cubic scandium nitride, (001) biaxial strain, ε = +0.75% by r2SCAN => calculated band gap 0.31 eV [measured: unstrained ScN (Fm-3m): band gap 0.9 eV]
AlBNP in R3m, rhombohedral by PBEsol => theoretical density 3.003 g/cm^3, mean nearest-neighbour (NN) spacing 1.765 angstrom, lattice parameter a 3.159 angstrom, length of lattice vector c 15.89 angstrom, ⟨d⟩ from the P site to its 3 NNs 1.968 angstrom
alpha-MgH2 in P42/mnm by PBEsol => single-crystal elastic constant C33 131.6 GPa, single-crystal elastic constant C44 36.44 GPa, ν_VRH 0.239, polycrystalline longitudinal sound velocity 8.091 km s⁻¹, vt (polycrystal) 4.740 km s⁻¹, elastic Debye temperature θD 725.5 K
InAlNSb in R3m, rhombohedral by r2SCAN => V/N 21.6 Å3/atom
KNbS2 in P6_3/mmc, hexagonal by HSE06@PBE => calculated band gap 1.24 eV
CaZn5 in P6/mmm by PBEsol => density of electronic states g(E) within roughly 0.2 eV on either side of the Fermi level 0.347 states/eV per atom, arithmetic mean of the Voigt and Reuss shear moduli 46.85 GPa, VRH-averaged elastic modulus E 115.8 GPa, single-crystal elastic constant C11 120.5 GPa, single-crystal elastic constant C12 42.49 GPa, single-crystal elastic constant C13 40.67 GPa
Ge2Si in I4_1/amd, tetragonal by LDA => V/N 21.4 Å3/atom
pyrite-type osmium diselenide by vdW-DF-cx (remark: doubtful) => density of electronic states g(E) within roughly 0.4 eV on either side of the Fermi level 0.106 states/eV per atom